Calculated properties

RPBE//rev-vdW-DF2 predicts that the decomposition of surface-bound CH₂C(CH₂)N to surface-bound CH₂CN and CH₂ on aluminum-terminated NiAl(100) (remark: not checked against measurements) has an energy change of the surface reaction, each species adsorbed on its own of 0.55 eV. r²SCAN+rVV10//rev-vdW-DF2 gives the bond scission step MoO₂NBr* → MoO₂Br* + N* on the Mo/N-terminated (001) facet of β-Mo₂N (remark: this method puts whole depositions too far uphill) an energy change of the surface reaction, each species adsorbed on its own of -0.08 eV. RPBE//r²SCAN+rVV10 predicts that the etch step (*Ge)GeBr3 + HBr(g) → *GeH + GeBr4(g) (HBr breaking the last Ge-Ge back bond; once the site has reacted with 2 Br2) on (2×1)-reconstructed Ge(100) surface with each dimer atom capped by a single Br (A_cell = 1.28 nm²) (remark: not checked against measurements; includes the strain of a crowded layer; may include the relief of strain in an etched pit; other bonds change too) has a reaction energy ΔE_r (free reactants → free products) of -3.93 eV, an E(adsorbed products) − E(separated reactants) of -3.82 eV and a desorption energy of the gas-phase product of -0.11 eV. r²SCAN+rVV10//rev-vdW-DF2 gives SiH₂I₂(ad) → SiH₂I(ad) + I(ad) on Co/Si-terminated CoSi(100) precovered with CO at 3.4 × 10¹⁴ cm⁻² (slab cell with a surface area of 1.17 nm²) (remark: not checked against measurements; an adsorbed state may be short-lived; the slab's lower magnetic state isn't used) an energy change of the surface reaction, each species adsorbed on its own of -0.87 eV. rev-vdW-DF2 predicts that the reaction CH3CH(CH3)NH* → CH3CH(CH3)N* + H* on Al-terminated Ni2Al3(10-11) (remark: not checked against measurements) has an energy change of the surface reaction, each species adsorbed on its own of -0.03 eV. r²SCAN+rVV10//rev-vdW-DF2 gives the reaction TiCp2* → Ti(Cp)* + (Cp)* on N/Ti-terminated TiN(100) (remark: this method puts whole depositions too far uphill) an energy change of the surface reaction, each species adsorbed on its own of 0.19 eV. rev-vdW-DF2 predicts that CH₂C(OH)CHCO* → CH₂C(O)CHCO* + H* on Pt(111) (remark: not checked against measurements) has an energy change of the surface reaction, each species adsorbed on its own of 0.18 eV. optB88-vdW//rev-vdW-DF2 predicts that RhH(CO)₄* → Rh(CO)₄* + H* on Rh(111) (remark: this method puts whole depositions too far uphill; a bond is so stretched that an adsorbate may be little more than its pieces; a ligand is bound by another atom than usual) has an energy change of the surface reaction, each species adsorbed on its own of -0.85 eV. rev-vdW-DF2 gives the reaction CuI* + Zn* → ZnI* + Cu* on Cu(111) (remark: this method puts whole depositions too far uphill; an adsorbate has partly split) an energy change of the surface reaction, each species adsorbed on its own of 0.13 eV. optB88-vdW//rev-vdW-DF2 gives the surface step SiH₃CH₃* → CH₃* + SiH₃* on Si-terminated tetragonal MoSi₂(112) with a preadsorbed I coverage of 5.6 nm⁻² (slab cell with a surface area of 1.24 nm²) (remark: not checked against measurements; the surface itself rearranges; the search may have missed a lower arrangement of the layer) an energy change of the surface reaction, each species adsorbed on its own of 0.49 eV. RPBE//r²SCAN+rVV10 gives the reaction O-AlMe2* + O3 → O-AlMe(OOOMe)* (oxidant's insertion; following O-H* + AlMe3 → O-AlMe2* + CH4; the grafted Al is bonded to one O and one OH of the surface) on α-cristobalite SiO₂(101) with single silanols (one OH per surface Si) at 4.9 per nm² (in-plane supercell area 1.63 nm²) (remark: not checked against measurements) an energy change on going from the separated reactants to the product of -2.43 eV and a reaction energy for the lowest-energy site found, from separated reactants to product of -2.74 eV. optB88-vdW//rev-vdW-DF2 gives the reaction W(CH3)* → W* + CH3* on Si-terminated tetragonal WSi2(112) precovered with 4.8 CH per nm² (slab cell with a surface area of 1.24 nm²) (remark: this method puts whole depositions too far uphill; the surface itself rearranges; the layer rearranges into a higher form than its reference, and a lower one may exist) an energy change of the surface reaction, each species adsorbed on its own of -0.10 eV. HSE06-D3(BJ)//r²SCAN+rVV10 predicts that the reaction O-H* + AlCl3 → O-AlCl2* + HCl (first ligand exchange) on hydroxylated monoclinic ZrO₂(-111), with 2.3 terminal OH, 2.3 bridging OH and 2.3 H₂O per nm² (A_cell = 1.33 nm²) (remark: not checked against measurements; other bonds change too) has a reaction energy after byproduct desorption, relative to the separated reactants of -2.22 eV, a ΔE_rxn from separated reactants to products still adsorbed on the surface of -2.89 eV and a desorption energy of the gas-phase product of 0.67 eV. r²SCAN+rVV10 gives the etch step (*Si)(*SiH)SiBr2 → the surface without it + SiBr2(g) (SiBr2 leaving; once the site has reacted with 1 HBr) on slab of Si(110) whose top-layer atoms are each capped with one H (A_cell = 1.25 nm²) (remark: not checked against measurements) a reaction energy, products adsorbed (before desorption) of 0.74 eV. rev-vdW-DF2 predicts that the reaction Hf(cyclo[CCHCHCHCH])Cp(NH)* → Hf(cyclo[CCHCHCHCH])(NH)* + (Cp)* on Hf/N-terminated HfN(100) (remark: this method puts whole depositions too far uphill) has an energy change of the surface reaction, each species adsorbed on its own of 0.63 eV. rev-vdW-DF2 predicts that SiH₄* → SiH₃* + H* on Ru(0001) with 3.1 nm⁻² of preadsorbed N,N'-dimethylacetamidinate (1.59 nm² cell, Me-amd: N,N'-dimethylacetamidinate) (remark: not checked against measurements; an adsorbed state may be short-lived; it may split as it lands) has an energy change of the surface reaction, each species adsorbed on its own of -0.69 eV. HSE06-D3(BJ)//r²SCAN+rVV10 predicts that the ligand transfer F* + SiHCl(CH3)2 → H* + SiFCl(CH3)2, which hands H to a top In atom (originally bonded to 6 F) on InF3(01-12) (1.17 nm² cell) (remark: not checked against measurements; other bonds change too) has a reaction energy ΔE = E(separated products) − E(separated reactants) of -0.19 eV, a reaction energy to the adsorbed products, referenced to the separated reactants, excluding desorption of -1.06 eV and a product desorption energy of 0.87 eV. r²SCAN+rVV10//rev-vdW-DF2 gives the dissociation of adsorbed SiH₃Cl into adsorbed SiH₂Cl and H on the Cl-covered, Si-terminated Mo₃Si(110) surface (8.9 Cl nm⁻²) (slab cell with a surface area of 1.35 nm²) (remark: not checked against measurements) an energy change of the surface reaction, each species adsorbed on its own of 0.66 eV. rev-vdW-DF2 on r²SCAN+rVV10 geometries gives the reaction Si-C + CH3OH → Si-OCH3 + H-C of one molecule with one Si-C bond in organosilicate glass (SiCOH) with CH2 as a quarter of its bridges (modelled as Si32C16O48H32) (at one 1.85 Å bond picked as typical, with the attacked Si bonded to 2 O and 2 C, and the leaving C to 2 H and 2 Si at angles of 109°, 109° and 110° to the bond) (remark: the same calculation in r2SCAN+rVV10 missed its lab check on reaction energies; the glass is a bond-switching model) an energy change on reaction, starting from the free gas and the gas-free glass (negative when favoured) of 0.21 eV. r²SCAN+rVV10//rev-vdW-DF2 predicts that the reaction Si2H6* → 2 SiH3* on Ni/Si-terminated NiSi(111) precovered with 1.9 (EtCp) per nm² (slab cell with a surface area of 1.54 nm²) (remark: not checked against measurements) has an energy change of the surface reaction, each species adsorbed on its own of -1.58 eV. rev-vdW-DF2 gives CF₂O* → CF₂* + O* on Ir(100) (remark: not checked against measurements) an energy change of the surface reaction, each species adsorbed on its own of -0.25 eV. optB88-vdW//rev-vdW-DF2 gives HCN(ads) → CH(ads) + N(ads) over N-precovered (12.1 per nm²) Al/Sc-terminated Al₃Sc(111) (slab cell with a surface area of 1.16 nm²) (remark: not checked against measurements; the surface itself rearranges; the layer rearranges into a higher form than its reference, and a lower one may exist; the layer rearranges into a lower form than its reference; the layer has a lower arrangement that the search missed; may include a further rebuilding of the surface) an energy change of the surface reaction, each species adsorbed on its own of -1.85 eV. optB88-vdW//rev-vdW-DF2 predicts that CN* → C* + N* on Si/Ti-terminated Ti₅Si₃(0001) (remark: not checked against measurements; the program warned about an electronic state; an adsorbed atom has sunk below the surface) has an energy change of the surface reaction, each species adsorbed on its own of -5.20 eV. optB88-vdW//rev-vdW-DF2 predicts that *CHNH → *HCN + *H on the Al/Ru-terminated RuAl(110) facet (remark: not checked against measurements) has an energy change of the surface reaction, each species adsorbed on its own of -0.28 eV. PBE0-D3(BJ) on r²SCAN+rVV10 geometries predicts that the reaction Si-O + H2 → Si-H + H-O of one molecule with one Si-O bond in a-La₂Si₂O₇ (arithmetic mean across 3 typical bonds) (remark: the same calculation in r2SCAN+rVV10 missed its lab check on reaction energies; a learned potential made the glass; the search is unsure in glasses with a metal; at some sites the attacked bond doesn't fully break) has an energy change on reaction, starting from the free gas and the gas-free glass (negative when favoured) of 1.45 eV. optB88-vdW//rev-vdW-DF2 gives HCOOH* dissociation into HCO* and OH* on Mo(110) with 2.7 preadsorbed N(CH₃)₂ per nm² (slab cell with a surface area of 1.12 nm²) (remark: not checked against measurements) an energy change of the surface reaction, each species adsorbed on its own of -1.60 eV. RPBE//rev-vdW-DF2 gives the Co(PF₃)₃* fragmentation step giving Co(PF₃)₂* + PF₃* on a CoSi₂(110) slab with an Co/Si mixed termination (remark: this method puts whole depositions too far uphill) an energy change of the surface reaction, each species adsorbed on its own of -0.44 eV. r²SCAN+rVV10 gives the etch step (*AsH)(*Cl)GaCl2 → the surface without it + GaCl3(g) (GaCl3 leaving; once the site has reacted with 3 HCl) on unpassivated In₀.₅Ga₀.₅As(110) surface (A_cell = 1.46 nm²) (remark: not checked against measurements; the alloy is an ordered stand-in) a reaction energy ΔE with the products at infinite separation of 1.62 eV. r²SCAN+rVV10 predicts that the reaction Sc-O + HF → Sc-F + H-O of one molecule with one Sc-O bond in a-Sc₂O₃ (min. found across such bonds) (remark: this method missed its lab check on reaction energies; a learned potential made the glass; the search is unsure in glasses with a metal; the attacked bond doesn't fully break) has an energy change on reaction, starting from the free gas and the gas-free glass (negative when favoured) of -1.97 eV. r²SCAN on r²SCAN+rVV10 geometries gives the reaction Ta-N + NH3 → Ta-NH2 + H-N of one molecule with one Ta-N bond in a-Ta₃N₅ (min. found across such bonds) (remark: the same calculation in r2SCAN+rVV10 missed its lab check on reaction energies; a learned potential made the glass; the search is unsure in glasses with a metal; the attacked bond doesn't fully break) an energy change on reaction, starting from the free gas and the gas-free glass (negative when favoured) of -0.29 eV. r²SCAN+rVV10 predicts that the reaction Al-O + HBr → Al-Br + H-O of one molecule with one Al-O bond in a-Al₃O₃N (min. found across such bonds) (remark: this method missed its lab check on reaction energies; a learned potential made the glass; the search is unsure in glasses with a metal) has an energy change on reaction, starting from the free gas and the gas-free glass (negative when favoured) of 0.78 eV. rev-vdW-DF2 on r²SCAN+rVV10 geometries gives the reaction Se-Se + CH3OH → Se-OCH3 + H-Se of one molecule with one Se-Se bond in amorphous GeSe2 (mean over 3 typical bonds) (remark: the same calculation in r2SCAN+rVV10 missed its lab check on reaction energies; a learned potential made the glass; at some sites it includes a lasting rearrangement of the glass) an energy change on reaction, starting from the free gas and the gas-free glass (negative when favoured) of 1.01 eV.